Calculated properties

According to r²SCAN+rVV10, tetragonal MgAg2SiSe4 (I-42m, #121) has an average QTAIM charge of Ag of 0.32 e, an average QTAIM charge of Mg of 1.65 e, an average QTAIM charge of Si of 2.21 e and an average QTAIM charge of Se of -1.13 e.
At the r²SCAN+rVV10 level, C8H8Br2N4O2Re (C2/c) shows an average QTAIM charge of Re of 1.57 e, an average QTAIM charge of C of 0.68 e, an average QTAIM charge of O of -1.22 e, an average QTAIM charge of N of -1.34 e, an average QTAIM charge of H of 0.23 e and an average QTAIM charge of Br of -0.52 e.